Calculations on one additional O atom incorporated in an amorphous WSi2 matrix (in one cell, at the highest saddle of the easiest endless path, with nearby atoms Si 1.71, Si 1.77, Si 1.96, W 2.58 Å away, without zero-point energy) with PBEsol on rescaled r2SCAN geometries (remark: not checked against measurements; for H in metallic glasses such barriers are mostly above the measured ones; a learned potential made the glass) yield an activation energy for permeation per atom relative to triplet O2 gas of -0.66 eV. Calculations on one additional O atom incorporated in an amorphous Ta2N matrix (one supercell, highest-energy transition state of the easiest percolating path, with Ta atoms at 1.98, 1.99 and 2.20 Å, ZPE not included) with DFT (r2SCAN) (remark: not checked against measurements; for H in metallic glasses such barriers are mostly above the measured ones; a learned potential made the glass) yield an activation energy for permeation per atom relative to triplet O2 gas of -2.29 eV. With PBEsol on rescaled r2SCAN geometries, we obtain for one additional C atom incorporated in an amorphous Ru50Ta50 matrix (in one cell, at the highest saddle of the easiest endless path, with nearby atoms Ta 2.07, Ta 2.12, Ta 2.17, Ta 2.19, Ru 2.20 Å away, without zero-point energy) (remark: not checked against measurements; for H in metallic glasses such barriers are mostly above the measured ones; a learned potential made the glass) an activation energy of permeation (per atom, from diamond) of 0.87 eV and a diffusion activation energy ED of 1.72 eV. With RPBE on rescaled r2SCAN geometries, we obtain for an extra O atom in amorphous Ti37Al27C36 (in one cell, at the highest saddle of the easiest endless path, with nearby atoms Al 1.77, Al 1.78, Ti 2.12 Å away, without zero-point energy) (remark: not checked against measurements; for H in metallic glasses such barriers are mostly above the measured ones; a learned potential made the glass) an activation energy for permeation per atom relative to triplet O2 gas of -2.44 eV and a diffusion activation energy ED of 1.31 eV. With PBEsol on rescaled r2SCAN geometries, we obtain for an extra F atom in amorphous Ti42Si8N50 (mean over cells, without zero-point energy) (remark: not checked against measurements; for H in metallic glasses such barriers are mostly above the measured ones; a learned potential made the glass) an activation energy of permeability (per atom, from F2 gas) of -1.83 eV. Calculations on one additional F atom incorporated in an amorphous Ti35Si22N43 matrix (in one cell, at the highest saddle of the easiest endless path, with nearby atoms Si 1.76, Ti 1.98, N 2.30 Å away, without zero-point energy) with RPBE on rescaled r2SCAN geometries (remark: not checked against measurements; for H in metallic glasses such barriers are mostly above the measured ones; a learned potential made the glass) yield an activation energy of permeability (per atom, from F2 gas) of -1.52 eV. Calculations on one additional Cl atom incorporated in an amorphous TaN matrix (in one cell, at the highest saddle of the easiest endless path, with nearby atoms Ta 2.29, Ta 2.32, N 2.46, N 2.50, N 2.58, Ta 2.63 Å away, without zero-point energy) with DFT (r2SCAN) (remark: not checked against measurements; an unconverged hop may be higher; for H in metallic glasses such barriers are mostly above the measured ones; a learned potential made the glass) yield an activation energy of permeability (per atom, from Cl2 gas) of 4.18 eV and a diffusion activation energy ED of 5.19 eV. Calculations on one additional C atom incorporated in an amorphous TiSi matrix (ensemble average over cells, no zero-point contribution) with DFT (r2SCAN) (remark: not checked against measurements; for H in metallic glasses such barriers are mostly above the measured ones; a learned potential made the glass) yield an activation energy of permeation (per atom, from diamond) of 1.50 eV and a diffusion activation energy ED of 2.27 eV. With PBEsol on rescaled r2SCAN geometries, we obtain for one additional N atom incorporated in an amorphous Ta4N5 matrix (in one cell, at the highest saddle of the easiest endless path, with nearby atoms N 1.39, Ta 2.03, Ta 2.07, Ta 2.41 Å away, without zero-point energy) (remark: not checked against measurements; an unconverged hop may be higher; exchange with the host's own atoms wasn't searched, and may be easier; for H in metallic glasses such barriers are mostly above the measured ones; a learned potential made the glass) an activation energy of permeability (per atom, from N2 gas) of 1.42 eV and a diffusion activation energy ED of 3.43 eV. Calculations on one additional O atom incorporated in an amorphous Al60Ti40 matrix (in one cell, at the highest saddle of the easiest endless path, with nearby atoms Al 1.83, Al 1.86, Ti 1.96, Ti 2.47 Å away, without zero-point energy) with DFT (r2SCAN) (remark: not checked against measurements; for H in metallic glasses such barriers are mostly above the measured ones; a learned potential made the glass) yield an activation energy for permeation per atom relative to triplet O2 gas of -3.34 eV and a diffusion activation energy ED of 1.61 eV. Calculations on one additional F atom incorporated in an amorphous Ta4N5 matrix (in one cell, at the highest saddle of the easiest endless path, with nearby atoms Ta 2.01, Ta 2.09, N 2.18, Ta 2.31 Å away, without zero-point energy) with DFT (r2SCAN) (remark: not checked against measurements; an unconverged hop may be higher; for H in metallic glasses such barriers are mostly above the measured ones; a learned potential made the glass) yield an activation energy of permeability (per atom, from F2 gas) of -1.58 eV. With RPBE on rescaled r2SCAN geometries, we obtain for an extra O atom in amorphous TiSi (in one cell, at the highest saddle of the easiest endless path, with nearby atoms Si 1.69, Ti 2.00, Ti 2.06 Å away, without zero-point energy) (remark: not checked against measurements; for H in metallic glasses such barriers are mostly above the measured ones; a learned potential made the glass) an activation energy for permeation per atom relative to triplet O2 gas of -1.63 eV.